crystal	space group	case	functional	remark	result
orthorhombic TiGeO4	#65	-	r²SCAN with independent particles and HSE06's gap	-	Abbe number 23.2; spread of the onset of absorption between polarisations 0.57 eV; electronic permittivity by independent particles 4.81; limiting solar efficiency of a film 500 nm thick 0.9 %; absorption coefficient at 589 nm 0.00 per μm
orthorhombic La2Fe2S5	#36	-	r2SCAN	-	lowest optical vibration at Γ 56 cm⁻¹
monoclinic AgCdAlTe3	#8	-	r2SCAN	-	static dielectric constant 10.2
orthorhombic BaCuScTe3	#63	-	r²SCAN+rVV10	-	lattice thermal conductivity in its best direction at 300 K by the Boltzmann equation in r2SCAN 2.91 W/(m K)
alpha-ZnP2	P43212	-	HSE06 with spin-orbit coupling	-	share of Rashba's pattern in the conduction edge's spins in HSE06 0.00 %
orthorhombic Ba4Cu3Mn2O4S4	#72	double counting: following, bands: r2scan, kelvin: 600	r²SCAN+DMFT at 600 K	-	resistivity's change with a tenth of the assumed scattering rate 7 %; paramagnet's power factor at 600 K by DMFT 0.0 μW/(cm K²); paramagnet's electronic thermal conductivity at 600 K by DMFT 0.6 W/(m K)
cubic CaCu3Mn2Ru2O12	#201	-	r2SCAN	the magnetic order is undecided	magnetic moment 0.25 μB per atom
stannite-type Cu2FeGeSe4	-	-	r2SCAN	-	magnetic moment 0.00 μB per atom
orthorhombic CaZn(AsO4)(OH)	#19	-	r2SCAN	-	computed least direct gap 3.50 eV
orthorhombic ScHf3N(001) surface	#31	-	r2SCAN	-	surface energy 2.06 J/m²
Aurivillius-phase BaBi2Nb2O9	-	-	r2SCAN	-	density 7.67 g/cm³; energy above competing phases 21 meV/atom; cohesive energy 5.67 eV/atom
tetragonal RbAg2AsO4	#121	-	r2SCAN	-	density 5.74 g/cm³; energy above competing phases -13 meV/atom; cohesive energy 3.73 eV/atom
Ag2HgGeTe3S	Cm	(001) surface	r²SCAN+rVV10	may be polar	surface energy 0.66 J/m²
tetragonal MgCd4S5	#82	temperature: 300, mass of: Mg, mass: 112.4	Boltzmann equation in the hybrid HSE06, with Mg's mass set to 112.4	-	mean lattice thermal conductivity at 300 K by the Boltzmann equation in HSE06, with one element's mass changed 15.66 W/(m K); lattice thermal conductivity in its best direction at 300 K by the Boltzmann equation in HSE06, with one element's mass changed 16.32 W/(m K); lattice thermal conductivity in its worst direction at 300 K by the Boltzmann equation in HSE06, with one element's mass changed 14.35 W/(m K); ratio of the best direction's lattice thermal conductivity to the worst's at 300 K by the Boltzmann equation in HSE06, with one element's mass changed 1.14; mean lattice thermal conductivity with one isotope of each element at 300 K by the Boltzmann equation in HSE06, with one element's mass changed 16.40 W/(m K); mean width of the phonons, as a share of their frequency, at 300 K by the Boltzmann equation in HSE06, with one element's mass changed 0.65 %
triclinic Ag4SnSe5	#1	no spin	optB86b-vdW	-	density 6.47 g/cm³
monoclinic CuAs2O6	#12	-	harmonic phonons in HSE06 (with PBEsol+U's Born charges)	-	highest phonon at Γ without the LO shift by HSE06 776 cm⁻¹; most imaginary phonon (negative, or 0 if there is none) by HSE06 -56 cm⁻¹; lowest optical phonon at Γ (negative if imaginary) by HSE06 128 cm⁻¹; lowest phonon among the waves that double the cell (negative if imaginary) by HSE06 -56 cm⁻¹; top of the phonon spectrum by HSE06 809 cm⁻¹
CuPt-ordered GaAlAs2	R3m	-	r2SCAN	-	density 4.48 g/cm³; energy above competing phases 3 meV/atom; cohesive energy 3.58 eV/atom
tetragonal Ga2SbP	#122	-	r2SCAN	-	formation energy -0.34 eV per atom
rock salt ZrSe	-	-	r2SCAN	-	volume 20.5 Å³ per atom
chalcopyrite AgGaTe2	-	-	AMSET without the carriers' screening of phonons (r²SCAN's bands fitted to HSE06's, with spin-orbit coupling)	-	share of polar phonons in the pure crystal's scattering of holes at 600 K 92 %; ratio of the best axis's peak power factor with holes at 600 K by AMSET to the worst axis's at that doping 1.2; peak power factor with holes at 600 K by AMSET along the best axis 19.4 μW/(cm K²); conductivity with 10¹⁹ holes per cm³ at 600 K by AMSET 70 S/cm; mobility with 10¹⁹ holes per cm³ at 600 K by AMSET 44 cm²/(V s)
cubic Fe7Ir	#229	-	r²SCAN+DMFT at 600 K with a fixed double counting, paramagnetic, with an assumed rate for phonons	-	resistivity at 600 K by DMFT 69 μΩ cm; Seebeck coefficient at 600 K by DMFT 3.3 μV/K
ErMgTl	P-62m	(20-21) surface	r2SCAN	-	surface energy 1.12 J/m²
rhombohedral Sc2S3	#148	-	r²SCAN+rVV10	-	volume 21.4 Å³ per atom
OsB2	P63/mmc	-	rev-vdW-DF2	-	formation energy -0.19 eV per atom